{"formula": "ZrTaNbGa9", "sg": "Cm", "xc": "DFT (PBE)", "remark": "doubtful: it includes the strain energy of another functional's geometry", "energy of mixing from ZrTa2Ga9 and ZrNb2Ga9 in the C2/m structure [meV/atom]": -0.478}